{"compound": "reaction AlH2(Me-amd)* → AlH(Me-amd)* + H* on Al/Ru-terminated RuAl(110)", "system": "Me-amd: N,N'-dimethylacetamidinate", "method": "rev-vdW-DF2", "Al-H bond length in the transition state (breaking bond) [angstrom]": 2.46, "magnitude of the imaginary vibrational wavenumber at the saddle point, slab kept rigid [cm-1]": 414, "Q_ads^TS (Bader, net) [e]": 0.66, "ZPVE correction to the forward barrier height [eV]": -0.05}
{"compound": "amorphous Si2N2O surface bearing 1.7 NH2, 3.4 OH and 3.4 NH nm⁻²", "system": "Br atom (no bond to the surface; accepting 3 H bonds from N, accepting an H bond from O) of reacted HBr (split into Br (with no bond to the surface) and H (on N)), coverage 0.85 per nm²", "method": "r2SCAN on r2SCAN+rVV10 geometries", "remark": "one small patch, and a learned potential made the glass; the surface is metastable, as it has a lower form; other products may be lower", "ground-state partial charge on Br from Bader analysis [e]": -0.74, "final-state Bader charge of Br, including the core-hole charge [e]": 0.06, "Bader electrons gained by the adsorbate upon core-hole creation (overestimates the charge transfer)": 0.20}
{"compound": "hydroxyl-terminated α-Al2O3(0001), 15.3 bridging OH per nm²", "system": "reaction O-H* + Mn(iPr-amd)2 → O-Mn(iPr-amd)* + HiPr-amd (first ligand exchange; iPr-amd = N,N'-diisopropylacetamidinato), 1.37 nm² cell", "method": "ωB97M-V//r2SCAN+rVV10", "remark": "not checked against measurements", "energy of reaction between isolated reactants and isolated products [eV]": -0.41, "E_rxn at the most stable site found (separated products vs. separated reactants) [eV]": -0.95, "reaction energy to the adsorbed product state, referenced to the separated reactants, before desorption [eV]": -1.43, "energy needed to release the adsorbed product into the gas phase [eV]": 1.02}
{"compound": "a Ga dangling bond (backed by three As) near the interface of HfO2 on GaAs(110)", "system": "1.0 Å into the GaAs from interface 1, the upper (110) face of GaAs against HfO2, total charge +1, reaction: Ga-H → bare Ga + H in a nearby bond", "method": "DFT-HSE06", "remark": "one path at one site in one model; the bonds that change differ from those named; not checked against measurements", "reverse reaction barrier [eV]": 0.28}
{"compound": "amorphous In-Zn oxide (In:Zn = 1:1)", "system": "O atom (bonded to 2 In and 2 Zn; 3.25 Å from the defect) at interstitial H (charge -1; as a hydroxyl; nearest metals In at 2.5 Å, In at 2.5 Å, In at 2.7 Å, Zn at 2.8 Å and In at 2.9 Å)", "method": "DFT-r2SCAN", "remark": "not checked against measurements; a learned potential made the glass; it may ionize in a larger cell; metals trap two of the electrons, and in HSE06 such forms are almost never as stable as charge +1; without the cell's charged background, about 0.2 eV higher per unit of positive charge; with the core hole its sign may differ", "O 1s binding energy shift in the initial-state approximation, relative to the O mean in the pristine film [eV]": 0.35, "O 1s binding energy shift in the initial-state approximation, relative to the same atom without the defect [eV]": 0.07}
{"compound": "a bilayer of GaSe-type GaInSe2 (Se-In-Ga-Se from the bottom) on GaSe-type GaInSe2 (Se-Ga-In-Se from the bottom) midway between AbbA BaaB and AbbA CbbC stacking", "system": "sites lettered from the bottom, anions in capitals", "method": "optB86b-vdW", "remark": "not checked against measurements; sensitive to the choice of valence shells", "E_rel vs. AbbA BaaB stacking [meV per unit cell]": 15.07, "vertical distance between the nearest atomic planes of adjacent layers [angstrom]": 3.204}
{"compound": "amorphous SiO2 with 4.1 F per nm²", "system": "ligand transfer F* + GaCl3 → Cl* + GaFCl2, which hands Cl to a top Si atom (originally bonded to 3 O and 1 F), 1.45 nm² cell", "method": "transition-state theory on ωB97M-V//r2SCAN+rVV10", "remark": "r2SCAN+rVV10 missed its lab check on barriers; one patch of a glass that a learned potential made; the products lie above the transition state; the surface is metastable, as it has a lower form", "log10(rate/s⁻¹) per free site, from the gas at 1 Torr and 150 °C": -6.9, "log10(rate/s⁻¹) per free site, from the gas at 1 Torr and 250 °C": -5.5, "log10(rate/s⁻¹) per free site, from the gas at 1 Torr and 350 °C": -4.5, "log10 k_ads→TS (s⁻¹) at 150 °C, adsorbed state as reactant": -3.4, "log10 k_ads→TS (s⁻¹) at 250 °C, adsorbed state as reactant": -0.5, "log10 k_ads→TS (s⁻¹) at 350 °C, adsorbed state as reactant": 1.5}
{"compound": "4H-SiC", "system": "(F_C + Ti_Si) complex, 4H polytype, charge 0, spin 1/2, on the hexagonal site of Si and the quasi-cubic site of C, about Cs symmetry, nucleus: Si with 4 C at 1.86 to 1.91 Å, 3.09 Å from the atom with the most spin, mean of 2 alike", "method": "DD-PBE0 on HSE06 geometries", "net unpaired spin inside the atomic Voronoi polyhedron [electrons]": 0.012}